Compound; Space group; Case; Method; Result
ordered Mo0.5W0.5S2; -; 2D slab; DFT (LDA); electron affinity χ 4.24 eV
ordered Ge0.5Si0.5O2; C2221; +2% uniaxial strain along [001], other dimensions held; PET-OMat-S (machine-learned potential); "E_strain 0.754 meV per atom; uniaxial stress σ (positive in tension) 0.825 GPa"
Ge3N2P2; Pm; -; DFT (PBE); mean atomic volume 16.5 Å3/atom
PbIrPAs; P3m1; +2% biaxial strain in the (0001) plane; PET-OMat-S (machine-learned potential); "E_strain 2.831 meV per atom; avg. in-plane stress (+ = tension) 0.987 GPa"